When SnGe2SiO8 [Cmmm] is calculated with HSE06 hybrid DFT, the calculated bandgap is 3.89 eV.
When ordered Ba0.5Sr0.5Te [P4/mmm] is calculated with r2SCAN meta-GGA, the volume per atom is 41.1 Å³ per atom.
When Zn2LiNaRb2O4 [Cm] is calculated with DFT (PBEsol), the Voigt–Reuss–Hill shear modulus is 24.41 GPa, the isotropic Young's modulus in the Voigt–Reuss–Hill (VRH) scheme is 61.58 GPa, the largest normal-mode wavenumber at the simulation cell's Brillouin-zone center is 608.7 cm^-1, the alloy formation enthalpy from the C2/m parent compounds RbLiZnO2 and RbNaZnO2 is 16.00 meV/atom, the Poisson's ratio (Voigt–Reuss–Hill average) is 0.261 and the longitudinal acoustic velocity (polycrystalline average) is 4.159 km/s.
When Al2ZrZn3Ir6 [Immm] (+0.75% (100) biaxial strain) is calculated with DFT (PBEsol), the volume per atom is 14.1 Å³ per atom.